Calculated properties

a-Al2O3 with a surface OH coverage of 7.2 per nm², reaction O-H* + MoO2Cl2 → O-MoO2Cl* + HCl at a full inhibitor layer of 1,2,4-triazole (bound by triazole + OH* → C2H2N3* + H2O; 2.7 per nm²), less one molecule per cell,, lateral cell area 1.11 nm², under 10 Pa of gas; transition-state theory on optB88-vdW//r²SCAN+rVV10 (remark: not checked against measurements; one patch of a glass that a learned potential made; the slab has a lower form; with estimated vibrations); Arrhenius activation energy of the reaction from the adsorbed state (400 °C) 0.67 eV; log10 of the rate constant of the reaction from the adsorbed state in s⁻¹ (400 °C) 8.2; log10 of the reaction probability per collision (400 °C) 0.0
a-SiO2 with a surface OH coverage of 4.1 per nm², reaction O-H* + Ru(C6H6)(chd) → O-Ru(C6H6)(chd·H)* (Ru(C6H6)(chd) = (benzene)(1,3-cyclohexadiene)ruthenium) at a full inhibitor layer of acetic acid (bound by AcOH + OH* → C2H3O2* + H2O; 3.4 per nm²), less one molecule per cell,, lateral cell area 1.45 nm², under 10 Pa of gas; transition-state theory on optB88-vdW//r²SCAN+rVV10 (remark: not checked against measurements; a spectator ligand has slipped on or left its metal; an unconfirmed saddle; one patch of a glass that a learned potential made; the slab has a lower form; with estimated vibrations); Arrhenius activation energy of the reaction from the adsorbed state (250 °C) 1.34 eV; log10 of the rate constant of the reaction from the adsorbed state in s⁻¹ (250 °C) -0.4; log10 of the reverse rate constant in s⁻¹ (250 °C) 8.7; log10 of the forward rate per site in s⁻¹, ignoring the reverse reaction (250 °C) -6.3
amorphous Si3N4 with surface densities of 4.3 NH2 and 4.3 NH per nm², reaction N-H* + MoO2Br2 → N-MoO2Br* + HBr at a full inhibitor layer of acetylacetone (enol) (bound by Hacac + NH2* → C5H7O2* + NH3; 3.4 per nm²), lateral cell area 1.16 nm², under 10 Pa of gas; transition-state theory on HSE06-D3(BJ)//r²SCAN+rVV10 (remark: not checked against measurements; a higher saddle may lie on the way; an unconfirmed saddle; its edge-sharing tetrahedra may be unusually reactive; one patch of a glass that a learned potential made; the slab has a lower form; with estimated vibrations); Arrhenius activation energy of the reaction from the adsorbed state (400 °C) 2.38 eV; log10 of the rate constant of the reaction from the adsorbed state in s⁻¹ (400 °C) -4.6; log10 of the reaction probability per collision (400 °C) -14.4
clean TiN(100) surface, reaction Zr(NMe2)4 → C8H23N4Zr* + H* (by C-H scission, on the surface's metal atoms; Zr(NMe2)4 = tetrakis(dimethylamido)zirconium) at a full inhibitor layer of bis(dimethylamino)dimethylsilane (bound by SiMe2(NMe2)2 → SiC4H12N* + C2H6N*; 1.1 per nm²), less one molecule per cell,, lateral cell area 1.78 nm², under 10 Pa of gas; transition-state theory on rev-vdW-DF2//r²SCAN+rVV10 (remark: not checked against measurements; its electronic state is in doubt; with estimated vibrations); Arrhenius activation energy of the reaction from the adsorbed state (250 °C) 1.39 eV; log10 of the rate constant of the reaction from the adsorbed state in s⁻¹ (250 °C) -0.3; log10 of the reverse rate constant in s⁻¹ (250 °C) 7.2; log10 of the reaction probability per collision (250 °C) 0.0
a-Ta2O5 with a surface OH coverage of 4.7 per nm², reaction O-[C3H9Si]* + Ru(EtCp)2 → O-Ru(EtCp)* + [C3H9Si]EtCp (Ru(EtCp)2 = bis(ethylcyclopentadienyl)ruthenium) at a full inhibitor layer of (dimethylamino)trimethylsilane (bound by SiMe3(NMe2) + H* → SiC3H9* + C2H7N; 3.9 per nm²), lateral cell area 1.27 nm², under 10 Pa of gas; transition-state theory on HSE06-D3(BJ)//r²SCAN+rVV10 (remark: not checked against measurements; crowded by its periodic images; from a constrained structure, not a true saddle; one patch of a glass that a learned potential made; the slab has a lower form; with estimated vibrations); Arrhenius activation energy of the reaction from the adsorbed state (250 °C) 6.69 eV; log10 of the rate constant of the reaction from the adsorbed state in s⁻¹ (250 °C) -52.4
bare W(110) slab, reaction HfCp(OMe)3 → C8H13HfO3* + H* (by C-H scission; HfCp(OMe)3 = (cyclopentadienyl)trimethoxohafnium) at a full inhibitor layer of acetic acid (bound by AcOH → C2H3O2* + ½ H2; 7.4 per nm²), less one molecule per cell,, lateral cell area 1.48 nm², under 10 Pa of gas; transition-state theory on rev-vdW-DF2//r²SCAN+rVV10 (remark: not checked against measurements; with estimated vibrations); Arrhenius activation energy of the reaction from the adsorbed state (250 °C) 1.51 eV; log10 of the rate constant of the reaction from the adsorbed state in s⁻¹ (250 °C) -7.5; log10 of the reaction probability per collision (250 °C) -25.0
bare Ru(0001) slab, reaction [C2F3O2]* + HfCl4 → Cl* + [C2F3O2]HfCl3* at a full inhibitor layer of CF3COOH (bound by CF3COOH → C2O2F3* + ½ H2; 6.3 per nm²), lateral cell area 1.57 nm², under 10 Pa of gas; transition-state theory on r²SCAN+rVV10 (remark: not checked against measurements; a higher saddle may lie on the way; from a constrained structure, not a true saddle; with estimated vibrations); Arrhenius activation energy of the reaction from the adsorbed state (250 °C) 1.65 eV; log10 of the prefactor of the reaction from the adsorbed state in s⁻¹ (250 °C) 12.0; log10 of the rate constant of the reaction from the adsorbed state in s⁻¹ (250 °C) -3.9; log10 of the reverse rate constant in s⁻¹ (250 °C) -7.8; log10 of the reaction probability per collision (250 °C) -18.1
Cu2O(100) surface bearing 5.6 bridging OH groups per nm², representing the native oxide of copper, reaction O-H* + MoCl5 → O-MoCl4* + HCl at a full inhibitor layer of acetic acid (bound by AcOH + OH* → C2H3O2* + H2O; 5.6 per nm²), less one molecule per cell,, lateral cell area 1.43 nm², under 10 Pa of gas; transition-state theory on HSE06-D3(BJ)//r²SCAN+rVV10 (remark: not checked against measurements; an unconfirmed saddle; with estimated vibrations); Arrhenius activation energy of the reaction from the adsorbed state (400 °C) 1.29 eV; log10 of the rate constant of the reaction from the adsorbed state in s⁻¹ (400 °C) 3.6; log10 of the reaction probability per collision (400 °C) -2.8
hydroxylated m-ZrO2(-111) with 4.5 bridging OH/nm², reaction O-H* + HfCl4 → O-HfCl3* + HCl at a full inhibitor layer of butanal (bound by butanal + H* → C4H9O*; 3.0 per nm²), less one molecule per cell,, lateral cell area 1.33 nm², under 10 Pa of gas; transition-state theory on r²SCAN+rVV10 (remark: not checked against measurements; from a constrained structure, not a true saddle; the true top may be higher; with estimated vibrations); Arrhenius activation energy of the reaction from the adsorbed state (250 °C) 0.52 eV; log10 of the prefactor of the reaction from the adsorbed state in s⁻¹ (250 °C) 13.1; log10 of the rate constant of the reaction from the adsorbed state in s⁻¹ (250 °C) 8.1; log10 of the reaction probability per collision (250 °C) 0.0
bare Mo(110) slab, reaction [C5H14NSi]* + Mo(NtBu)2(NMe2)2 → NMe2* + [C5H14NSi]Mo(NtBu)2(NMe2)* (Mo(NtBu)2(NMe2)2 = bis(tert-butylimido)bis(dimethylamido)molybdenum) at a full inhibitor layer of (dimethylamino)trimethylsilane (bound by SiMe3(NMe2) → SiC5H14N* + ½ H2; 2.0 per nm²), lateral cell area 1.54 nm², under 10 Pa of gas; transition-state theory on optB88-vdW//r²SCAN+rVV10 (remark: not checked against measurements; with estimated vibrations); Arrhenius activation energy of the reaction from the adsorbed state (250 °C) 1.47 eV; log10 of the rate constant of the reaction from the adsorbed state in s⁻¹ (250 °C) -4.7; log10 of the reverse rate constant in s⁻¹ (250 °C) 0.4; log10 of the forward rate per site in s⁻¹, ignoring the reverse reaction (250 °C) -9.5
amorphous HfO2 with 6.7 OH per nm², reaction [CH3O3S]* + HfCp(NMe2)3 → NMe2* + [CH3O3S]Hf(C5H5)(NMe2)2* (HfCp(NMe2)3 = (cyclopentadienyl)tris(dimethylamido)hafnium) at a full inhibitor layer of methanesulfonic acid (bound by MeSO3H + OH* → CH3SO3* + H2O; 4.2 per nm²), 1.19 nm² cell, gas at 10 Pa; transition-state theory on optB88-vdW//r²SCAN+rVV10 (remark: not checked against measurements; from a constrained structure, not a true saddle; one patch of a glass that a learned potential made; with estimated vibrations); Arrhenius activation energy of the reaction from the adsorbed state (250 °C) 1.89 eV; log10 of the rate constant of the reaction from the adsorbed state in s⁻¹ (250 °C) -10.1; log10 of the forward rate per site in s⁻¹, ignoring the reverse reaction (250 °C) -16.7
bare Cu(111), reaction Ru(EtCp)2 → C14H17Ru* + H* (by C-H scission; Ru(EtCp)2 = bis(ethylcyclopentadienyl)ruthenium) at a full inhibitor layer of 2,2,6,6-tetramethyl-3,5-heptanedione (enol) (bound by Hthd → C11H19O2* + ½ H2; 1.3 per nm²), less one molecule per cell,, 1.48 nm² cell, gas at 10 Pa; transition-state theory on r²SCAN+rVV10 (remark: not checked against measurements; an unconfirmed saddle; the inhibitors move aside, over an unknown barrier; with estimated vibrations); Arrhenius activation energy of the reaction from the adsorbed state (250 °C) 1.29 eV; log10 of the prefactor of the reaction from the adsorbed state in s⁻¹ (250 °C) 13.9; log10 of the rate constant of the reaction from the adsorbed state in s⁻¹ (250 °C) 1.5; log10 of the reaction probability per collision (250 °C) -6.5
bare C54-TiSi2(001), reaction Ru(dmbd)(CO)3 → Ru(dmbd)(CO)2* + CO* (Ru(dmbd)(CO)3 = tricarbonyl(2,3-dimethylbutadiene)ruthenium), 1.57 nm² cell, gas at 10 Pa; transition-state theory on optB88-vdW//r²SCAN+rVV10 (remark: r2SCAN+rVV10 missed its lab check on sticking probabilities; other bonds change too; the slab has a lower form); Arrhenius activation energy of the reaction from the adsorbed state (250 °C) 0.42 eV; log10 of the rate constant of the reaction from the adsorbed state in s⁻¹ (250 °C) 8.3; log10 of the reverse rate constant in s⁻¹ (250 °C) 8.2; log10 of the forward rate per site in s⁻¹, ignoring the reverse reaction (250 °C) 4.1
dimerized Si(100)-(2×1) surface saturated with one H atom per dimer atom, reaction MoO2Br2 → MoOBr2(H)* + O* (in which its Mo-O bond parts, with what it took from the surface in brackets), lateral cell area 1.18 nm², under 10 Pa of gas; transition-state theory on HSE06-D3(BJ)//r²SCAN+rVV10 (remark: r2SCAN+rVV10 missed its lab check on sticking probabilities); Arrhenius activation energy of the reaction from the adsorbed state (250 °C) 0.93 eV; log10 of the rate constant of the reaction from the adsorbed state in s⁻¹ (250 °C) 2.9; log10 of the reverse rate constant in s⁻¹ (250 °C) -7.6; log10 of the reaction probability per collision (250 °C) -8.2